monoclinic CrCo2O5 [C2/c, monoclinic]
functional: r2SCAN+U
bulk modulus B_0: 213 GPa

GdRuO3 [Pnma]
functional: hybrid DFT (HSE06)
theoretical energy gap: 1.7 eV

orthorhombic Cu2O3 [Cmmm, orthorhombic]
functional: DFT (r2SCAN)
imaginary part of the dielectric constant due to interband transitions at 0.5 eV: 21
imaginary part of the dielectric constant due to interband transitions at 0.75 eV: 21
imaginary part of the dielectric constant due to interband transitions at 1 eV: 18
imaginary part of the dielectric constant due to interband transitions at 1.25 eV: 17
imaginary part of the dielectric constant due to interband transitions at 1.5 eV: 17
imaginary part of the dielectric constant due to interband transitions at 2 eV: 13

orthorhombic BeSiN2
functional: DFT (r2SCAN)
c-axis hole mass m_h,c: 1.0 m0
hole mass along the b-axis: 2.2 m0
hole effective mass along a: 2.6 m0

TlBiS2 [R-3m]
functional: r2SCAN+rVV10
11 component of the elastic stiffness tensor in Voigt notation: 88.7 GPa
12 component of the elastic stiffness tensor in Voigt notation: 26.9 GPa
13 component of the elastic stiffness tensor in Voigt notation: 35.7 GPa
33 component of the elastic stiffness tensor in Voigt notation: 67.3 GPa
44 component of the elastic stiffness tensor in Voigt notation: 31.0 GPa
14 component of the elastic stiffness tensor in Voigt notation: 16.1 GPa

Ag3BiF7 [Cm]
functional: DFT (r2SCAN)
paramagnetic Curie temperature θ_p: 246 K

BaGeRuO6 [P312]
functional: r2SCAN shifted to the HSE06 gap
static refractive index n(0): 2.30
electronic part of the relative permittivity (ε_el): 5.29
RI at 589 nm: 2.50
zero-frequency electronic birefringence Δn(0): 0.257
birefringence value (Δn) at λ = 589 nm: 0.364
photon energy hν at the 1 per micron onset of direct absorption: 1.72 eV

monoclinic AuBaGeTe3 [P2_1/m, monoclinic]
functional: r2SCAN+rVV10
electronic DOS at the Fermi energy: 0.55 per eV per atom

tetragonal Sn4IrRh3Ca2 [P-4m2, tetragonal]
functional: DFT (r2SCAN)
(ρλ)_max (worst transport axis): 42.9 ×10⁻¹⁶ Ω m²

N2H4·H2O [P3121]
functional: hybrid DFT (HSE06)
theoretical direct gap E_g^dir: 6.46 eV
theoretical E_gap with SO coupling: 6.40 eV

monoclinic Cu2KFr2Cl6 [C2/m, monoclinic]
functional: r2SCAN+rVV10
V_zz(Fr): -4.22 ×10²¹ V/m²
electric field gradient asymmetry η at the francium nucleus: 0.61
V_zz(K): -1.26 ×10²¹ V/m²
electric field gradient asymmetry η at the potassium nucleus: 0.68
size of the K NMR quadrupolar coupling C_Q: 1.84 MHz
highest ν_NQR(K): 0.988 MHz

triclinic YPSe3S [P-1, triclinic]
functional: r2SCAN+rVV10
minimum P–S interatomic distance: 2.07 angstrom
minimum P–Se interatomic distance: 2.16 angstrom
minimum Y–Se interatomic distance: 2.84 angstrom